Simulation summary

transition-state theory on ωB97M-V//r2SCAN+rVV10 run on amorphous HfO2 surface with an OH density of 6.7 nm⁻², reaction Hf(NMe2)4 → HfC8H24N4(H)* (in which the surface's O-H bond parts, with what it took from the surface in brackets; Hf(NMe2)4 = tetrakis(dimethylamido)hafnium) at a full inhibitor layer of isopropanol (bound by iPrOH + OH* → C3H7O* + H2O; 5.0 per nm²), less one molecule per cell,, A = 1.19 nm², P = 10 Pa (remark: not checked against measurements; one patch of a glass that a learned potential made; the product can fall back, so it assumes a further step that takes 1 s; with estimated vibrations) finished: common logarithm of the net per-site reaction rate in s⁻¹ at 150 °C, competition from other reactions ignored = -23.7, common logarithm of the net per-site reaction rate in s⁻¹ at 250 °C, competition from other reactions ignored = -23.2, common logarithm of the net per-site reaction rate in s⁻¹ at 350 °C, competition from other reactions ignored = -22.8